Simulation summary

Within HSE06-D3(BJ)//r2SCAN+rVV10 with a ωB97M-V cluster correction, the etch step (*Ge)SiHF2 + HF(g) + H2O(g) → *GeH + H2O(g) + SiHF3(g) (HF breaking the last Si-Ge back bond, with H2O as the proton's relay) on H/Ge(111) at a coverage of one H on every top-layer Ge atom (1.25 nm² surface cell) (remark: r2SCAN+rVV10 missed its lab check on barriers; a lower path may exist; other bonds change too) is found to have an E_a (from the adsorbed state) of 1.19 eV, a transition-state energy relative to the separated reactants of 0.47 eV and a reverse activation energy relative to the adsorbed products of 2.09 eV. Within ωB97M-V//r2SCAN+rVV10, the reaction N-H* + AlHMe2 → N-AlMe2* + H2 (first ligand exchange) on AlN(10-10), with one NH2 on each top Al and one H on each top N (0.93 nm² cell) (remark: r2SCAN+rVV10 missed its lab check on barriers) is found to have an E_a from the adsorbed state of 0.99 eV, a transition-state energy relative to the separated reactants of -0.71 eV and an E_a,rev (largest minimum-to-saddle rise) of 0.24 eV. Within r2SCAN+rVV10, the etch step (*Si)2SiI2 + I2(g) → (*Si)SiI3 + *SiI (I2 breaking the Si-Si back bond; once the site has reacted with 1 HI) on H/Si(111) at a coverage of one H on every top-layer Si atom (1.15 nm² surface cell) (remark: this method missed its lab check on barriers; a lower path may exist; other bonds change too; the saddle covers only part of the step) is found to have an E_a (from the adsorbed state) of 2.01 eV, a transition-state energy relative to the separated reactants of 1.45 eV, a reverse activation energy from an intermediate of 0.30 eV and a largest energy rise from any state to a later one on the reaction profile (overall barrier) of 2.01 eV. Within RPBE//r2SCAN+rVV10, the reaction AsH2C(CH3)3(g) + Cl* → AsHC(CH3)3* + HCl(g) (exchange with a surface group; the molecule's H atom bonds to the surface group's Cl atom, and the rest of the molecule stays on the surface) at a surface Ga atom on otherwise clean GaP(110) surface (H adsorbed on a neighboring P atom, simulation cell of 1.25 nm²) (remark: not checked against measurements; no saddle was found) is found to have an activation energy E_a measured from the adsorbed state of 1.25 eV. The etch step (*O)3Si(NH2) + HF(g) + H2O(g) → (*O)2SiF(NH2) + *OH + H2O(g) (HF breaking the Si-O back bond, with H2O as the proton's relay) on α-cristobalite SiO2(101) with 4.9 NH2 per nm² (1.63 nm² surface cell) was studied in HSE06-D3(BJ)//r2SCAN+rVV10 (remark: r2SCAN+rVV10 missed its lab check on barriers; a lower path may exist; the surface is metastable, as it has a lower form), where its E_a (from the adsorbed state) equals 1.61 eV, its transition-state energy relative to the separated reactants equals 0.33 eV and its reverse activation energy relative to the adsorbed products equals 0.43 eV. The reaction SnH2* → SnH* + H* (decomposition of an adsorbed fragment; the group's H moves to a surface Si atom that is two bonds from its site) bridging the two atoms of one dimer (Si and Si) on otherwise clean Si0.5Ge0.5(001)-(2×1) coherently strained to Si (−2.0% strain) (2.36 nm² surface cell) was studied in RPBE//r2SCAN+rVV10 (remark: r2SCAN+rVV10 missed its lab check on barriers; may be too high, as neighbouring dimers tilt alike at a saddle; may include a dimer's change of tilt; one random arrangement of the alloy), where its ΔE‡ equals 0.40 eV and its reverse barrier equals 1.07 eV. Within rev-vdW-DF2//r2SCAN+rVV10, the reaction C(CH3)3* → H* + CH2C(CH3)2(g) (β-hydride elimination; the group's β H atom goes to the In atom that bore the alkyl) at two bonded surface atoms (In-C(CH3)3 and bare P) on otherwise clean InP(111)A-2×2 (1.80 nm² cell) (remark: not checked against measurements; the saddle covers only part of the step) is found to have a forward barrier, highest climb from a minimum to a saddle point of 1.28 eV. The reaction OH* + EtOH → OEt* + H2O (surface group's replacement) on rutile SnO2(110), hydroxylated with 4.7 terminal OH/nm² and 4.7 bridging OH/nm² (1.29 nm² surface cell) was studied in ωB97M-V//r2SCAN+rVV10 (remark: not checked against measurements; a lower path may exist; sensitive to the slab's thickness), where its E_a from the adsorbed state equals 0.98 eV, its transition-state energy relative to the separated reactants equals 0.30 eV and its reverse activation energy from the adsorbed products equals 0.82 eV. Within r2SCAN+rVV10, the reaction TaCl5 → TaCl4* + Cl* (dissociative adsorption) on bare Al(111) (1.10 nm² cell) (remark: this method missed its lab check on barriers) is found to have an E_a from the adsorbed state of 0.09 eV, a transition-state energy relative to the separated reactants of -1.21 eV, a reverse barrier of 0.42 eV and a maximum uphill energy along the reaction pathway, from any state to any later one of 0.09 eV. The reaction O-H* + ZnEt2 → O-ZnEt* + C2H6 (first ligand exchange) on OH-terminated amorphous HfO2 (6.7 OH/nm²) (1.19 nm² surface cell) was studied in rev-vdW-DF2//r2SCAN+rVV10 (remark: r2SCAN+rVV10 missed its lab check on barriers; one patch of a glass that a learned potential made), where its E_a from the adsorbed state equals 0.57 eV, its transition-state energy relative to the separated reactants equals -0.18 eV, its reverse activation energy from the adsorbed products equals 1.69 eV and its overall reaction barrier, maximum energy rise from any state to a subsequent state, including product desorption equals 0.57 eV. The reaction Si-O + CH3OH → Si-OCH3 + H-O of one molecule with one Si-O bond in amorphous Si2N2O (at one 1.64 Å bond picked as typical, with the attacked Si bonded to 1 O and 3 N, and the leaving O to 2 Si at an angle of 114° to the bond) was studied in rev-vdW-DF2 on r2SCAN+rVV10 geometries (remark: barely checked against measurements; a learned potential made the glass; other bonds change too; probably about 0.2 eV too low, to judge by coupled cluster on molecules; includes the molecule's move from another atom, where it may react more easily; the attacked bond doesn't fully break; a higher saddle may lie on the way), where its activation energy relative to the molecule's lowest-energy state next to the bond equals 1.64 eV. Within r2SCAN+rVV10, the etch step (*C)3Si• + XeF2(g) → (*C)3SiF + XeF(g) (the dangling bond taking F from XeF2) on hydrogen-terminated 4H-SiC(0001) with one Si-H bond per top-layer Si atom (0.98 nm² surface cell) (remark: this method missed its lab check on barriers; no saddle was found; on the hexagonally stacked one of this polytype's two terraces; semilocal DFT tends to lower or remove radicals' barriers) is found to have an activation energy E_a referenced to the path's starting point of 0.00 eV and an effective barrier (largest energy rise from an earlier to a later state along the pathway, including desorption) of 0.13 eV. Within RPBE//r2SCAN+rVV10, the reaction GaCl3(g) → GaCl2* + Cl* (dissociative adsorption) at two atoms of one trimer (bare As and bare As) on bare InAs(111)B surface in its (2×2) phase (1.92 nm² surface cell) (remark: r2SCAN+rVV10 missed its lab check on barriers) is found to have an E_a from the adsorbed state of 1.25 eV, a transition-state energy relative to the separated reactants of 1.18 eV and a reverse barrier of 0.77 eV. The reaction N-H* + Ta(NtBu)(NMe2)3 → N-Ta(NtBu)(NMe2)2* + HNMe2 (first ligand exchange) on β-phase Si3N4(0001) at coverages of 6.0 NH2 nm⁻² and 6.0 NH nm⁻² (1.50 nm² supercell) was studied in rev-vdW-DF2//r2SCAN+rVV10 (remark: r2SCAN+rVV10 missed its lab check on barriers), where its activation energy E_a measured from the adsorbed state equals 0.79 eV, its transition-state energy relative to the separated reactants equals 0.01 eV, its reverse activation energy relative to the adsorbed products equals 0.58 eV and its effective barrier with desorption included (largest climb from any state to a later one along the reaction path) equals 0.79 eV. The etch step *Zn + *SH + HCl(g) → *Zn-Cl + H2S(g) (HCl turning SH into H2S; once the site has reacted with 1 HCl) on bare zinc-blende ZnS(110) (1.22 nm² cell) was studied in HSE06-D3(BJ)//r2SCAN+rVV10 (remark: not checked against measurements; a barrierless path may exist), where its E_a from the adsorbed state equals 0.87 eV and its transition-state energy relative to the separated reactants equals 0.19 eV. The reaction HCl(g) → Cl* + H* (dissociative adsorption) at two atoms of one trimer (bare As and bare As) on bare GaAs(111)B surface in its (2×2) phase (1.66 nm² surface cell) was studied in RPBE//r2SCAN+rVV10 (remark: r2SCAN+rVV10 missed its lab check on barriers; a lower path may exist), where its E_a from the adsorbed state equals 1.32 eV, its transition-state energy relative to the separated reactants equals 1.26 eV and its reverse barrier equals 0.04 eV.